Computed values

With HSE06+D3(BJ), we obtain for InAlTe₃ in C2/m a formation energy from the elements of -0.3 eV per atom. Calculations on Ta₂WCO₂ in Amm2 with LDA (remark: doubtful: it includes the strain energy of another functional's geometry) yield a formation energy from the elements of -1.2 eV per atom. Calculations on Ca₇LaZn₂ in Amm2 with SevenNet-0 (machine-learned potential) yield a formation energy from the elements of -0.1 eV per atom. With PET-OMat-S (machine-learned potential), we obtain for CaHgZn2Te4 in I-4 a formation energy from the elements of -0.6 eV per atom. Calculations on Ga₃GeSe₂ in Immm with r2SCAN yield a formation energy from the elements of -0.2 eV per atom. With HSE06, we obtain for Nb₃V₃Ir₂ in R32 a formation energy from the elements of -0.5 eV per atom. Calculations on Ga3AsSe3Te3 in R3m with BEEF-vdW yield a formation energy from the elements of -0.2 eV per atom. With HSE06, we obtain for Ti₄VPd₃ in P4/mmm a formation energy from the elements of -0.4 eV per atom. With HSE06, we obtain for Zr₂AgZn₆ in P6/mmm (remark: doubtful: it includes the strain energy of another functional's geometry) a formation energy from the elements of -0.2 eV per atom. Calculations on CdScAsS in R3m with r2SCAN yield a formation energy from the elements of -1.0 eV per atom. With r2SCAN, we obtain for Rb₂AsOF₅ in I4mm a formation energy from the elements of -2.5 eV per atom. With LDA, we obtain for LiSeO₃F in C2/m (remark: doubtful: it includes the strain energy of another functional's geometry) a formation energy from the elements of -1.5 eV per atom. Calculations on Mg₃Zn₂O₅ in C2/m with r2SCAN yield a formation energy from the elements of -2.4 eV per atom. With r2SCAN, we obtain for HgCdZn2Te4 in P-4m2 a formation energy from the elements of -0.5 eV per atom. Calculations on InSb₃STe₅ in Cm with rVV10 yield a formation energy from the elements of -0.2 eV per atom. With r2SCAN+rVV10, we obtain for TiGe₃O₈ in P2/m a formation energy from the elements of -2.3 eV per atom.